Calculated properties

At the DD-RSH-CAM level, the neutral S_Te defect in ordered CdS0.75Te0.25 (Pm) (periodic cell with 32 atoms) shows a theoretical widest gap near the Fermi level of 1.825 eV and a theoretical gap between filled and empty levels of 1.825 eV.
At the DFT-HSE06 level, S2SeTeZn4 (P-4m2) shows a theoretical widest gap near the Fermi level of 2.000 eV and a theoretical gap between filled and empty levels of 2.000 eV.
According to DFT-HSE06, the Ge_Ga defect in indium manganese gallium oxide InMn2GaO6 (R3) (site fraction 1/4) has a theoretical widest gap near the Fermi level of 0.530 eV, a theoretical gap between filled and empty levels of 0.000 eV, a net spin moment of the cell of 33 μB and a largest spin moment on one atom of 4.505 μB.
According to sX-LDA, BrCl2Cs4H (P2/m) has a theoretical widest gap near the Fermi level of 3.475 eV and a theoretical gap between filled and empty levels of 3.475 eV.